First-principles data

MoAl (Fd-3m) | r2SCAN+SOC | electronic density of states near the Fermi level (within about 0.2 eV) 0.240 states/eV per atom
Ir4Pt5 (I4/mmm, No. 139) | HSE03 | electronic density of states near the Fermi level (within about 0.2 eV) 1.261 states/eV per atom
BiF2Cl (Cmcm), (001) surface, 14.3 Å film | GLLB-SC | computed VBM–CBM gap 5.9 eV
NbCr2Se2S4 (Cm) | rev-vdW-DF2 | net magnetic moment μ 0.5 Bohr magnetons per atom
In2Ga5P4As3 (Cm) | r²SCAN | computed largest energy gap near the Fermi level 1.121 eV | computed E_gap (HOMO-LUMO) 1.121 eV
Ca2ZnSn (P4/mmm, No. 123), neutral missing Ca atom, supercell of 32 atoms | r2SCAN+D3(BJ)-ATM | electronic density of states near the Fermi level (within about 0.4 eV) 0.344 states/eV per atom
ordered CsYS1.5Te0.5 (P3m1, No. 156), neutral missing S atom (site 1 of 3), supercell of 32 atoms | HSE12 | computed largest energy gap near the Fermi level 1.082 eV | computed E_gap (HOMO-LUMO) 0.591 eV | M_tot per cell 0.000 μB | largest local magnetic moment (spin contribution) 0.000 μB
delta-AuSn (P63/mmc, No. 194), Y on the Sn site, doped with 12.5% yttrium | optB88-vdW | electronic density of states near the Fermi level (within about 0.4 eV) 0.395 states/eV per atom
FeRh2Se4 (P-1, No. 2), Au on the Fe site, 1 of 4 replaced | r²SCAN (remark: doubtful: the moment doesn't fit the electron count, so bands are partly filled on this k-mesh) | M_tot per cell 3.57 μB | largest local magnetic moment (spin contribution) 3.319 μB
HfSnPtSe6, neutral Hf on the Sn site in a sheet, supercell of 36 atoms | mTASK | computed largest energy gap near the Fermi level 1.709 eV | computed E_gap (HOMO-LUMO) 1.709 eV
ScBi2S4Cl (C2/m, No. 12), (010) facet, 3.9 Å thick film | HSE06 | average nearest-neighbor distance 2.499 angstrom | vertical distance between the film's topmost and bottommost nuclei 2.929 angstrom | min. internuclear distance 2.420 angstrom
TaCo4Al3 (I4/mmm, No. 139) | r²SCAN | formation energy -0.5 eV per atom
Li3Nb2VCo3Al3 (Cc) | CAM-B3LYP | computed VBM–CBM gap 3.1 eV
YScAs (P4/nmm, No. 129), (101) facet, 14.4 Å thick film | HISS | computed VBM–CBM gap 0.0 eV
TiCu2Al (Fm-3m, No. 225), Hg on the Al site, 1 of 8 replaced | SevenNet-0 (machine-learned potential) | substitutional energy 1.0 eV
Cu2Zn3 (Fdd2, No. 43) | HSE06 | electronic density of states near the Fermi level (within about 0.4 eV) 0.163 states/eV per atom
InSbO3 (R-3, No. 148), 2D sheet, 3L | HSE06+D3(BJ) | EA 1.9 eV
MgY2HfO6 (R3), neutral Hf interstitial, 40-atom cell, from the pure elements | PBEsol | defect formation energy 5.8 eV
TaW2S4Se2 (Cm, No. 8) | rev-vdW-DF2 | average volume per atom 19 A^3/atom
ordered Ge0.5Si0.5O2 (I-4, No. 82), In on the Si site, doped with 12.5% indium | PBEsol | M_tot per cell 1 μB | largest local magnetic moment (spin contribution) 0.150 μB
Cu2ZnI4 (I-42m, No. 121) | r2SCAN+D3(BJ)-ATM | average electron effective mass 0.27 m₀
perovskite barium stannate, Cr on the Sn site, 1 of 8 replaced | TPSS | computed largest energy gap near the Fermi level 0.856 eV | computed E_gap (HOMO-LUMO) 0.000 eV; vs lab value: undoped BaSnO3 (Pm-3m): band gap = 3.0 eV
SnSSe (P3m1, No. 156), neutral Se on the S site (site 3 of 4), 36-atom supercell, elemental reference states | rev-vdW-DF2 | defect formation energy 0.2 eV
Cr2Ag2SbS6 (C2/m) | PBEsol+U+SOC | net magnetic moment μ 0.5 Bohr magnetons per atom